DFT results

1T-SnSe2 (P-3m1), sheet, 4 layers; PBEsol+D3(BJ); electron affinity 5.34 eV; vs lab value: SnSe2 (P-3m1): electron affinity 5.18 eV (n-type)
Ti2NbN3 (I4/mmm, tetragonal); PET-OMAD-S (machine-learned potential); lowest optical phonon at the zone centre (negative if imaginary) -113.5 cm⁻¹
MgZnCd3O5 (Cm, monoclinic); PBEsol; mean distance from Zn to its 4 nearest neighbours 1.986 Å; mean distance from Cd to its 4 nearest neighbours 2.193 Å
Ca3PI3 (Pm-3m, cubic), point defect v_I^0, calculated in a cell of 28 atoms; r²SCAN; net spin moment of the cell 1 μB; largest spin moment on one atom 0.029 μB
Zr2CN (P4/mmm, tetragonal); PBE; density of states within about 0.4 eV of the Fermi level 0.253 states/eV per atom; energy of mixing from ZrN and ZrC in the Fm-3m structure -46.35 meV/atom
CoPd(10-10) slab (P-3m1, trigonal), film thickness 6.8 Å; r²SCAN (remark: doubtful: it includes the strain energy of another functional's geometry); surface energy 1.62 J/m2
rutile MoO2 (P42/mnm), (100) surface, 11.7 Å film; PBE; mean distance to the nearest neighbour 1.977 Å; distance between the film's outermost nuclei 11.36 Å; shortest distance between two atoms 1.920 Å
4H-SiC(10-10) slab, slab thickness 8.0 Å, H-passivated; PBE; electron affinity 2.28 eV
Ge2TeSe (Pmc21), sheet, 2 layers; vdW-DF-cx (remark: doubtful: the cells may differ in a second way, such as a distortion that only some of them made, so their differences needn't come from the stated change); electron affinity 3.72 eV
CaMgH4(100) slab (P21/m, monoclinic), film thickness 17.3 Å; PBE+D4; calculated smallest direct gap 2.897 eV
MgCdS2(11-20) slab (P3m1, trigonal), film thickness 4.1 Å; LDA; ionization energy 6.58 eV
AlNO4(100) slab (I-4, tetragonal), film thickness 4.6 Å; PBE+D3; ionization energy 7.63 eV
Ru2Pt2NiAl5(110) slab (P4mm, tetragonal), film thickness 4.4 Å; PBEsol; work function 4.73 eV
zincblende GaP (F-43m, cubic), point defect P_Ga^0, calculated in a cell of 32 atoms; HSE06@PBE; calculated widest gap near the Fermi level 0.958 eV; calculated gap between filled and empty levels 0.524 eV; vs lab value: undoped GaP (sphalerite, F-43m): band gap 2.35 eV (298 K)
Ti2CN (R-3m, rhombohedral), point defect N_C^0, calculated in a cell of 32 atoms; r²SCAN; density of states within about 0.4 eV of the Fermi level 0.307 states/eV per atom
ZrSnO4 (Pmma, orthorhombic); PBEsol; volume 20.6 Å³/atom
PtS, (101) film, about 9 Å thick, with Te for the outermost S; PBEsol; work function 4.76 eV
WRuN (P4/nmm, tetragonal); PBEsol; volume 11.3 Å³/atom
InGaSeS, sheet; PBE+D4 (remark: doubtful: it includes the strain energy of another functional's geometry); energy of formation -0.49 eV/atom
InCu3O2 (R-3m, rhombohedral), point defect O_i^0, calculated in a cell of 24 atoms; PBEsol; density of states within about 0.4 eV of the Fermi level 0.241 states/eV per atom
TaSbO5 (Cc, monoclinic); PBE; mean electron mass 0.59 m_e
Y3FeCu (P63/m); PBE; density of states within about 0.4 eV of the Fermi level 1.072 states/eV per atom; spin polarisation near the Fermi level -10.41 %; largest spin moment on one atom 0.746 μB
SiAl2(10-10) slab (P-3m1, trigonal), film thickness 7.4 Å; PBE; calculated band gap 0.00 eV
MnFePtGa(110) slab (F-43m, cubic), film thickness 8.5 Å; PBEsol; density of states within about 0.2 eV of the Fermi level 1.104 states/eV per atom; spin polarisation near the Fermi level -55.30 %; largest spin moment on one atom 3.855 μB
InGa4As5(100) slab (I-4, tetragonal), film thickness 4.6 Å; HSE06; electron affinity 4.02 eV
InGaPSb(11-20) slab (R3m, rhombohedral), film thickness 4.2 Å; PBEsol; electron affinity 3.74 eV
θ-TaN (P-6m2), Se substituting for N, 1 in 18; LDA; density of states within about 0.4 eV of the Fermi level 0.083 states/eV per atom
Al6AsP2Sb3 (Cm); PET-OMat-S (machine-learned potential); energy of formation -0.30 eV/atom
CdMnTe2(11-20) slab (P-3m1, trigonal), film thickness 4.1 Å; revPBE; ionization energy 5.04 eV
Ti3Co4Al5 (Pm, monoclinic), point defect Al_Ti^0 (site 2 of 3), relative to the pure elements, supercell of 24 atoms; PBEsol; defect formation energy 0.70 eV
Cd2Zn2SeTe3 (R3m, rhombohedral); r²SCAN+D3(BJ); mean electron mass 0.10 m_e
InGaAlP3(010) slab (Imm2, orthorhombic), film thickness 7.9 Å; HSE06@PBE; calculated smallest direct gap 2.354 eV